Crystal	Symmetry	Method	Result
InCaLi2	No. 225	r²SCAN	per-atom electron population of the occupied In(5s) states 1.5; EF-referenced center of mass of the occupied In 5s partial DOS -5.11 eV; per-atom electron population of the occupied In(5p) states 3.6; EF-referenced center of mass of the occupied In 5p partial DOS -0.98 eV
In3TlCs2I6	No. 12	r2SCAN+rVV10	per-atom electron population of the occupied Cs(5p) states 6.0; centre of gravity of the occupied Cs 5p states with respect to the top of the valence band -8.03 eV; per-atom electron population of the occupied Tl(6s) states 2.0; centre of gravity of the occupied Tl 6s states with respect to the top of the valence band -4.44 eV; per-atom electron population of the occupied Tl(6p) states 0.9; per-atom electron population of the occupied In(5s) states 1.9
La2Au2Zn	P4/mbm	r²SCAN	per-atom electron population of the occupied La(5d) states 2.4; EF-referenced center of mass of the occupied La 5d partial DOS -2.35 eV; per-atom electron population of the occupied La(4f) states 0.2; EF-referenced center of mass of the occupied La 4f partial DOS -2.18 eV; per-atom electron population of the occupied Au(5d) states 9.5; EF-referenced center of mass of the occupied Au 5d partial DOS -5.18 eV
C8H10N2O7S	No. 2	r2SCAN+rVV10	per-atom electron population of the occupied N(2p) states 4.2; centre of gravity of the occupied N 2p states with respect to the top of the valence band -5.72 eV; per-atom electron population of the occupied S(3p) states 1.5; centre of gravity of the occupied S 3p states with respect to the top of the valence band -7.18 eV
Sc2O3	No. 33	r²SCAN	per-atom electron population of the occupied Sc(3d) states 1.2; centre of gravity of the occupied Sc 3d states with respect to the top of the valence band -2.18 eV; per-atom electron population of the occupied O(2p) states 5.0; centre of gravity of the occupied O 2p states with respect to the top of the valence band -1.70 eV
Cr2YS4	No. 74	r²SCAN	per-atom electron population of the occupied Y(4d) states 1.8; per-atom electron population of the occupied Cr(3d) states 4.7; centre of gravity of the occupied Cr 3d states with respect to the top of the valence band -2.86 eV; per-atom electron population of the occupied S(3p) states 4.7; centre of gravity of the occupied S 3p states with respect to the top of the valence band -4.07 eV
RuMnCaSrO6	No. 4	r2SCAN+U	per-atom electron population of the occupied Mn(3d) states 4.9; EF-referenced center of mass of the occupied Mn 3d partial DOS -4.43 eV; per-atom electron population of the occupied Ru(4d) states 5.6; EF-referenced center of mass of the occupied Ru 4d partial DOS -4.82 eV; per-atom electron population of the occupied O(2p) states 5.1; EF-referenced center of mass of the occupied O 2p partial DOS -3.72 eV
NpRa2NaO6	No. 225	r²SCAN	per-atom electron population of the occupied Np(6d) states 1.9; centre of gravity of the occupied Np 6d states with respect to the top of the valence band -3.08 eV; per-atom electron population of the occupied Np(5f) states 3.5; centre of gravity of the occupied Np 5f states with respect to the top of the valence band -1.96 eV; per-atom electron population of the occupied O(2p) states 4.8; centre of gravity of the occupied O 2p states with respect to the top of the valence band -1.81 eV
Mn6SmGe6	No. 191	r²SCAN	per-atom electron population of the occupied Ge(4p) states 2.9; EF-referenced center of mass of the occupied Ge 4p partial DOS -3.45 eV
La2OSe2	Cmc21	r2SCAN+rVV10	per-atom electron population of the occupied Se(4p) states 4.6; centre of gravity of the occupied Se 4p states with respect to the top of the valence band -1.37 eV
TiPdPt6	P4/mmm	r²SCAN	per-atom electron population of the occupied Ti(3d) states 2.7; EF-referenced center of mass of the occupied Ti 3d partial DOS -2.97 eV; per-atom electron population of the occupied Pd(4d) states 9.3; EF-referenced center of mass of the occupied Pd 4d partial DOS -2.64 eV; per-atom electron population of the occupied Pt(5d) states 8.9; EF-referenced center of mass of the occupied Pt 5d partial DOS -3.56 eV
Ca2Ru3O8	C2/m	r²SCAN	per-atom electron population of the occupied Ru(4d) states 5.9; centre of gravity of the occupied Ru 4d states with respect to the top of the valence band -3.66 eV; per-atom electron population of the occupied O(2p) states 5.0; centre of gravity of the occupied O 2p states with respect to the top of the valence band -4.38 eV
C28H32ClCuN8S4	No. 82	r2SCAN+rVV10	per-atom electron population of the occupied C(2p) states 2.7; centre of gravity of the occupied C 2p states with respect to the top of the valence band -5.75 eV; per-atom electron population of the occupied S(3p) states 4.4; centre of gravity of the occupied S 3p states with respect to the top of the valence band -2.74 eV; per-atom electron population of the occupied Cl(3p) states 5.6; centre of gravity of the occupied Cl 3p states with respect to the top of the valence band -2.34 eV
Rb3OCl	No. 62	r2SCAN+rVV10	per-atom electron population of the occupied Rb(4p) states 6.0; centre of gravity of the occupied Rb 4p states with respect to the top of the valence band -11.18 eV; per-atom electron population of the occupied O(2p) states 5.4; centre of gravity of the occupied O 2p states with respect to the top of the valence band -0.22 eV; per-atom electron population of the occupied Cl(3p) states 5.8; centre of gravity of the occupied Cl 3p states with respect to the top of the valence band -4.08 eV
C10H24CoN2O16S2	P-1	r2SCAN+U+rVV10	per-atom electron population of the occupied N(2p) states 3.3; centre of gravity of the occupied N 2p states with respect to the top of the valence band -6.22 eV; per-atom electron population of the occupied H(1s) states 0.4; centre of gravity of the occupied H 1s states with respect to the top of the valence band -6.97 eV; per-atom electron population of the occupied Co(3d) states 7.2; centre of gravity of the occupied Co 3d states with respect to the top of the valence band -2.03 eV
PdLaGe	No. 187	r²SCAN	per-atom electron population of the occupied Ge(4s) states 1.4; EF-referenced center of mass of the occupied Ge 4s partial DOS -8.40 eV; per-atom electron population of the occupied Ge(4p) states 2.9; EF-referenced center of mass of the occupied Ge 4p partial DOS -2.20 eV